DFT results

DFT-r2SCAN predicts that Ba4SbCl5 (space group Pmn21, orthorhombic) has a mass density of 4.16 g/cm³, a ΔE vs. competing phases of 73 meV per atom and a cohesion energy of 4.20 eV/atom. DFT-r2SCAN predicts that cubic zirconium monoboride (no spin) has a mass density of 5.72 g/cm³, a cohesion energy of 6.36 eV/atom and a total DOS at the Fermi energy of 0.552 per eV per atom. Experimentally, ZrB (NaCl type, Fm-3m) has a density of 6.7 g/cm³ (X-ray). DFT-r2SCAN predicts that BiInTe (space group Pnma) has an elastic shear modulus of 13 GPa and a modulus of elasticity of 32 GPa. DFT-r2SCAN predicts that Zr5Ga3C (space group P63/mcm) has an elastic shear modulus of 75 GPa and a modulus of elasticity of 187 GPa.